Calculated properties

TaNb₂AsP₂ [Imm2]
functional: PBEsol
shear modulus (Hill average): 110.6 GPa
Young's modulus (Hill average): 279.9 GPa
Poisson's ratio (Hill average): 0.265
longitudinal speed of sound in a polycrystal: 6.312 km/s
transverse speed of sound in a polycrystal: 3.568 km/s
elastic Debye temperature: 468.4 K

SiO₂ (silicon(IV) oxide) [P6₃22], +1.6% uniaxial strain along [0001]
functional: HSE06
lowest optical phonon at the zone centre (negative if imaginary): 32.84 cm⁻¹

AlRhF₆ [R-3]
functional: PET-MAD-S 1.6+D3(BJ) (machine-learned potential)
volume: 10.9 Å³ per atom

Ti4GaSn [P-6m2]
functional: PET-OMAD-S (machine-learned potential)
lowest optical phonon at the zone centre (negative if imaginary): 79.30 cm⁻¹

Pd₅GaSe [P4/mmm]
functional: vdW-DF3-opt1
density of states within about 0.2 eV of the Fermi level: 0.542 states/eV per atom

SnMgSe₂ [P6₃mc], +1.6% uniaxial strain along [1-100]
functional: r²SCAN+rVV10
remark: without LO-TO splitting
highest zone-center phonon frequency: 305 cm⁻¹

AlPOSe₃ [P1]
functional: mBEEF
volume: 25.1 Å³ per atom

Fe₂Ni₄MgHgN₂ [I4/mmm]
functional: r2SCAN
formation energy: -0.06 eV per atom

AlNbO4 [Pnc2], +1.6% uniaxial strain along [100]
functional: PBEsol
lowest optical phonon at the zone centre (negative if imaginary): 147.7 cm⁻¹

Ti₆Au₄InPb [I4/mmm]
functional: PBEsol
density of states within about 0.4 eV of the Fermi level: 1.103 states/eV per atom
highest zone-centre vibration of the computed cell: 252.2 cm⁻¹
energy of mixing from Ti3Au2In and Ti3Au2Pb in the P4/mmm structure: -7.999 meV/atom

ZrTi₄NbN₆ [P3m1]
functional: PBEsol
remark: without LO-TO splitting
highest zone-center phonon frequency: 594 cm⁻¹

antifluorite distrontium silicide, +1.6% biaxial strain in the (001) plane, other dimensions held
functional: HSEsol
computed smallest direct gap: 0.727 eV

MgPdCuGa [F-43m]
functional: HSE06
volume: 14.7 Å³ per atom

ScNbMn₂ [P4/mmm]
functional: r²SCAN+SOC
net magnetic moment: 1.18 μB per atom

ordered NaBr₀.₂I₀.₈ [I4/mmm]
functional: mBEEF
computed band gap: 4.79 eV

PNSe [I2₁2₁2₁]
functional: PBEsol
volume: 19.3 Å³ per atom